Computed values

| Compound | System | Theory | Remark | Result |
|---|---|---|---|---|
| one Al atom on a free-standing 1H-MoSe$_2$ sheet missing one complete MoSe_6 trigonal prism | where it lands | r2SCAN+rVV10 | - | electrons lost by Al according to Bader charge analysis 0.34 e; Hirshfeld atomic spin moment, Al 0.04 μ_B; net magnetic moment (spin) 1 μ_B; shortest Al–Mo interatomic distance 3.02 Å |
| 180° polarization domain wall with (100) as its wall plane in ferroelectric tetragonal PbTiO$_3$ | at -2% biaxial strain across the polar axis | HSE06 on r2SCAN+rVV10 geometries | not checked against measurements; may not be converged with the cell's length | E$_a$ for one-step motion of the whole domain wall, per unit area 461.7 mJ/m² |
| Mo(NtBu)2(NMe2)2 adsorbed on α-cristobalite SiO2(101) with 2.4 OSiMe3 and 2.4 OH per nm² | coverage 0.61 per nm², intact | HSE06-D3//r2SCAN+rVV10 | not checked against measurements; one of several forms of this termination | electronic adsorption energy ΔE$_{ads}$, exothermic negative -0.90 eV |
| non-crystalline HfO$_2$ with 6.7 surface OH groups per square nanometer | MoOCl4 adsorbed, 1.19 nm² cell | r2SCAN+rVV10 | includes a rearrangement of the surface; one patch of a glass that a learned potential made | adsorption-induced change in cell dipole moment, positive with the positive end outward -0.43 e Å; ZPVE contribution to the adsorption energy 0.02 eV |
| F-terminated m-ZrO$_2$($\bar{1}$11) (18.0 F nm⁻²) | ligand transfer F* + SiCl2(CH3)2 → Cl* + SiFCl(CH3)2, which hands Cl to a top Zr atom (originally bonded to 5 F and 3 O), 1.33 nm² cell | HSE06-D3(BJ)//r2SCAN+rVV10 | not checked against measurements; the starting site has a lower form; the surface is metastable, as it has a lower form | E$_{ads}$ before reaction (negative = bound) -0.73 eV; reaction energy from the separated reactants to the adsorbed products, before desorption -0.58 eV; overall reaction energy for the lowest-energy surface structure found, separated reactants to separated products -0.10 eV |
| Cu2O(100) with 5.6 bridging OH per nm² (a model of copper's native oxide) | reaction [C4H9S]* + Ru(tmm)(CO)3 → [C4H9S]Ru(tmm)(CO)2* + CO (Ru(tmm)(CO)3 = tricarbonyl(trimethylenemethane)ruthenium) at a full inhibitor layer of butanethiol (bound by BuSH + OH* → C4H9S* + H2O; 5.6 per nm²), 1.43 nm² cell | HSE06-D3(BJ)//r2SCAN+rVV10 | not checked against measurements; from a constrained structure, not a true saddle | E$_{TS}$ relative to the separated reactants 5.96 eV; activation energy E$_a$ referenced to the adsorbed state 6.33 eV |
| the reaction Al(Me-amd)(CH3)* → Al(Me-amd)* + CH3* on Al-terminated θ-CuAl2(001) precovered with 8.2 N per nm² | 1.46 nm² cell, Me-amd: N,N'-dimethylacetamidinate | r2SCAN+rVV10//rev-vdW-DF2 | this method puts whole depositions too far uphill; the surface itself rearranges; the search may have missed a lower arrangement of the layer; may include a further rebuilding of the surface | energy change of the surface reaction, each species adsorbed on its own 1.19 eV |
| hydrogen-passivated (2×1) reconstruction of the germanium (001) surface, outside the reaction site | reaction SiH2* → Si* + H2(g) (elimination from an adsorbed fragment; the group's H leaves with one of its own H atoms) bridging neighbouring atoms of two dimers in one row (Ge and Ge), 2.56 nm² cell | transition-state theory on ωB97M-V//r2SCAN+rVV10 | not checked against measurements | base-10 logarithm of the barrier-crossing rate constant in s⁻¹ at 300 °C -4.2; base-10 logarithm of the barrier-crossing rate constant in s⁻¹ at 400 °C -1.5; base-10 logarithm of the barrier-crossing rate constant in s⁻¹ at 500 °C 0.5 |
| bond scission of adsorbed CH$_3$C(CH$_2$)OH that gives CH$_3$C(CH)OH* and H* on rhodium (211) | - | harmonic transition-state theory on r2SCAN+rVV10//rev-vdW-DF2 | the same calculation in rev-vdW-DF2 missed its lab check on barriers; the slab's lower magnetic state isn't used | decadic logarithm of the forward rate coefficient in s⁻¹ at 200 °C 9.5; decadic logarithm of the forward rate coefficient in s⁻¹ at 300 °C 10.2; decadic logarithm of the forward rate coefficient in s⁻¹ at 400 °C 10.7; log10 of the reverse rate constant in s⁻¹ at 300 °C, per site at unit coverages 8.1; log10 of the fraction of gas-phase collisions with the surface that lead to reaction at 300 °C 0.0 |
| clean GaN(0001)-2×2 with Ga adatoms | neutral Ge atom on Ga's site, 1.05 nm² cell | rev-vdW-DF2//r2SCAN+rVV10 | r2SCAN+rVV10 missed its lab check; its electronic state is in doubt; the polar slab has an unscreened field | segregation energy from the fifth atomic layer to the top atomic layer (a site that bears an adatom) (negative if favourable) -1.05 eV |
| SiO$_2$ on (11$\bar{2}$0) 4H-SiC | C atom (bonded to 1 C at 1.47 Å and 3 Si at 1.79 to 1.82 Å; bonded to the added C; 7.3 Å into the 4H-SiC from the interface) at interstitial C (charge -2; 6.5 Å into the 4H-SiC from the interface) in a stack | HSE06 ΔSCF | atoms' shifts narrowly missed their lab check; one small model of the interface | C 1s BE shift vs. the same atom without the defect -1.85 eV |
| gas-phase dissociative electron attachment e⁻ + ZnMe(StBu) → ZnMe⁻ + StBu | - | PBE0-D3(BJ)//ωB97X-D3(BJ) | not checked against measurements | 0 K thermochemical threshold energy 2.65 eV |
| amorphous In-Ga-Zn oxide (In:Ga:Zn = 2:1:2) | O atom (of those within 4 Å) whose 1s level changes most at an O vacancy (charge +2) | LAK with a full core hole on r2SCAN geometries | such values missed their lab check; a learned potential made the glass; some sites include a lasting rearrangement of the glass | O K-edge absorption centroid (528–548 eV, 1 eV broadening, calibrated to the measured ZnO peak, maximum over 16 sites) 538.71 eV; O K-edge centroid scatter (1σ, 16 sites) 0.22 eV; shift in the O K-edge absorption threshold from that of the same atom with no defect, average of 16 sites -0.32 eV; displacement of the oxygen K-edge absorption threshold energy from the same atom's defect-free value, minimum over 16 sites -1.38 eV; highest value over 16 sites of the oxygen K-edge X-ray absorption onset shift, referenced to the same atom without the defect 0.14 eV; 1σ spread in the O K-edge onset shift across 16 sites 0.43 eV |
| O vacancy with 2 neighboring O replaced by 2 N, near the a-SiO$_2$/a-InGaZnO$_4$ interface | 1.2 Å into the amorphous InGaZnO4 from interface 2 | HSE06 | one site in one model | net spin magnetic moment in charge state +1 1 μ_B; Hirshfeld spin on the main spin-bearing atom, N, q = +1 0.83 μ_B |
| amorphous In-Ga-Zn oxide (In:Ga:Zn = 1:1:2) | O atom (bonded to 1 In and 2 Ga; 2.61 Å from the defect) at an O vacancy (charge 0; the missing O was bonded to 2 Ga and 1 Zn; nearest metals Ga at 1.4 Å, Ga at 1.4 Å, Zn at 2.1 Å, In at 3.1 Å and Zn at 3.2 Å) | r2SCAN | such values missed their lab check; a learned potential made the glass | C_Q (e²qQ/h) of ¹⁷O 6.07 MHz; asymmetry η$_Q$ of the quadrupole coupling tensor 0.31 |
| amorphous InGaZnO$_4$ (a-InGaZnO$_4$) | O atom (bonded to 1 In, 1 Ga and 1 Zn at 1.88 to 2.13 Å), defect-free, quenched sample 8 | r2SCAN with semicore states | such values missed their lab check; a learned potential made the glass | C_Q (e²qQ/h) of ¹⁷O 3.35 MHz |
| Zn-Si co-doped wurtzite AlN with 16.7% Zn and 16.7% Si on the cation sites | (0001) film at +3% biaxial strain, one quasi-random Al32Zn8Si8N48 cell, single domain | r2SCAN+rVV10 | this method missed its lab check | out-of-plane d$_{33}$,f of a substrate-clamped film 5.65 pm/V |
| Ar–K pair (neutral atoms, isolated) | lowest electronic state found, classical scattering by the repulsive part of the potential, Ar striking K at rest, by laboratory energy | scalar-relativistic r2SCAN | not checked against measurements | stopping cross section due to elastic nuclear collisions at 202 eV 383 eV Å²; stopping cross section due to elastic nuclear collisions at 607 eV 628 eV Å²; stopping cross section due to elastic nuclear collisions at 2022 eV 927 eV Å²; stopping cross section due to elastic nuclear collisions at 6065 eV 1200 eV Å² |
| amorphous In-Ga-Zn-O (In:Ga:Zn = 1:3:2) | Ga atom (bonded to 4 O; 3.89 Å from the defect) at an O vacancy holding one H (charge +1; as H on metal; the missing O was bonded to 3 Ga; nearest metals Ga at 1.7 Å, Ga at 2.0 Å, Ga at 2.2 Å, Ga at 3.5 Å and Ga at 3.5 Å) | HSE06 on r2SCAN geometries | such values missed their lab check; a learned potential made the glass | ⁷¹Ga quadrupole coupling constant (C_Q) 33.7 MHz |
| H$_2$O adsorbed on silicon (100)-(2×1) terminated with one F per dimer atom | coverage 0.85 per nm², intact | r2SCAN+rVV10 | not checked against measurements | electronic adsorption energy ΔE$_{ads}$, exothermic negative -0.60 eV |
| gaseous MoCl4 | name: molybdenum tetrachloride | ωB97M-V//ωB97X-D3(BJ) | the singlet is spin-contaminated, so the true gap is probably about twice this | singlet energy relative to the triplet (without ZPE) 0.32 eV |
| gas-phase dissociative ionization e⁻ + Hacac → acac⁺ (rearranged) + H + 2 e⁻ | parent molecule: acetylacetone (enol), acac: the neutral radical of the acetylacetonato ligand | ωB97M-V//ωB97X-D3(BJ) | - | 0 K thermochemical threshold energy 12.33 eV |
| Zr substituting for Al at the 180° domain wall on (10$\bar{1}$0) in wurtzite AlN | the zigzag inversion boundary IDB*, charge +1, one defect per 93 Å² of wall, wall moving held flat | LDA on r2SCAN+rVV10 geometries | not checked against measurements; uncorrected for its images' field, which can attract the wall | activation energy of the single wall step that crosses the defect, taken in the easier direction 2.699 eV; E$_b$ (wall step through the defect, harder direction) 2.707 eV; overall energy barrier for the domain wall to pass the defect, easier direction 3.043 eV; largest overall uphill energy for the domain wall to get past the defect, harder of the two directions 3.070 eV |
| the Cu vacancy on fcc Cu(210) | in a larger cell of 180 sites, ideal cut | r2SCAN | this method missed its lab check on pure metals' adatoms; this ideal face wouldn't be stable in equilibrium | migration energy E$_m$ for motion along [001] 0.62 eV; migration energy E$_m$ for motion across [001] 0.72 eV |
| amorphous In-Ga-Zn oxide (In:Ga:Zn = 2:1:1) | Ga atom (bonded to 4 O; 2.56 Å from the defect) at an O vacancy (charge +2; the missing O was bonded to 1 In and 2 Ga; nearest metals Ga at 2.3 Å, In at 2.5 Å, Ga at 2.6 Å, In at 3.1 Å and In at 3.6 Å) | HSE06 on r2SCAN geometries | such values missed their lab check; a learned potential made the glass | ⁷¹Ga quadrupole coupling constant (C_Q) 23.5 MHz |
| substrate-free film of 7 cation planes cut parallel to (110) from a halite-type GaN crystal (Fm-3m) | bare | one-shot HSE06 on r2SCAN+rVV10 orbitals and geometries | not checked against measurements | energy of the crystal that it was cut from relative to the bulk wurtzite (P63mc) phase 971.7 meV per cation |
| the aqueous cleavage of the Ge-Ge bond of Ge(GeH3)(OH)2-GeH3 (a cluster model of germanium) by HF with HCl | 3 further explicit waters, etchant at 1 mol/L, its parts already together, associative path | ωB97M-V/SMD//B3LYP-D4 | this method missed its lab check | ΔG(separated reactants → product complex) at 25 °C -15.9 kJ/mol |
| water attack on the SiN_x model cluster Si(NH$_2$)$_3$-NHSiH$_3$ in the aqueous phase with rupture of the Si–N bond | 3 further explicit waters, in pure water, associative path | B3LYP-D4/C-PCM | this method missed its lab check; ωB97M-V's Si-N barriers are far below those from measured etch rates | increase in Gibbs energy at 25 °C across the pair of points setting the barrier in ωB97M-V 72.5 kJ/mol |
| Tc–Pt pair (neutral atoms, isolated) | lowest electronic state found, relative to the separate atoms | scalar-relativistic Hartree-Fock | not checked against measurements; lacks spin-orbit coupling, which matters here | E$_{int}$ at R = 1.8 Å 6.508 eV; E$_{int}$ at R = 2 Å 2.080 eV; E$_{int}$ at R = 2.2 Å 0.211 eV |
| MoCl$_4$ + CH$_3$OH → Mo(CH$_3$O)Cl$_3$ + HCl (gas-phase protonolysis) | - | transition-state theory with Eckart tunneling on ωB97M-V//ωB97X-D3(BJ) | this method missed its lab check on rates | log10 of the fraction of collisions leading to reaction at 100 °C (high-pressure limit) -4.1; log10 of the fraction of collisions leading to reaction at 200 °C (high-pressure limit) -4.1; log10 of the fraction of collisions leading to reaction at 300 °C (high-pressure limit) -4.1; log10 of the fraction of collisions leading to reaction at 400 °C (high-pressure limit) -4.1 |
| reaction RuH$_2$(CO)$_4$(g) + e⁻ → RuH(CO)$_4$(g) + H⁻(g) | - | PBE0-D3(BJ)//ωB97X-D3(BJ) | not checked against measurements | 0 K thermochemical threshold energy 2.34 eV |
| model structure 2 for Si$_3$N$_4$ capped with SiO$_2$ | Si dangling bond (backed by three N) (charge +1; 6.4 Å into the amorphous Si3N4 from the interface; nearest its centre are Si at 0.0 Å, N at 1.6 Å and N at 1.7 Å) in a stack | PBEsol on HSE06 geometries | atoms' shifts narrowly missed their lab check; one small model of the interface | defect-induced N 1s BE shift in the initial-state approximation (one atom, 3.5 Å from the defect center) 0.53 eV; defect-induced Si 2p BE shift in the initial-state approximation (one atom, 3.6 Å from the defect center) 0.94 eV; defect-induced Si 2p BE shift in the initial-state approximation (one atom, 3.7 Å from the defect center) 0.52 eV; defect-induced N 1s BE shift in the initial-state approximation (one atom, 3.7 Å from the defect center) 0.58 eV |